[r²SCAN+D4] tetragonal ordered SrS0.2Se0.8 (I4/mmm), under 4 GPa pressure: direction-averaged optical dielectric constant = 4.768, directionally averaged long-wavelength refractive index = 2.184, optical anisotropy Δn (ne − no) = -0.002
[r2SCAN] tetragonal Ag1 Ga1 Mg1 S4 Zn1 (I-4): direction-averaged optical dielectric constant = 5.263, directionally averaged long-wavelength refractive index = 2.294
[PBEsol] rhombohedral As1 B12 P1 (R3m): direction-averaged optical dielectric constant = 7.671, κl,avg (300 K) = 132.0 W/(m K), κL perpendicular to c at 300 K = 139.2 W/(m K), c-axis phonon thermal conductivity κph at T = 300 K = 117.6 W/(m K), mean phonon thermal conductivity κph at 300 K, excluding phonon-isotope scattering = 143.4 W/(m K), directionally averaged long-wavelength refractive index = 2.770
[r2SCAN] Al3GaGeO8 (Cm): direction-averaged optical dielectric constant = 3.163, directionally averaged long-wavelength refractive index = 1.778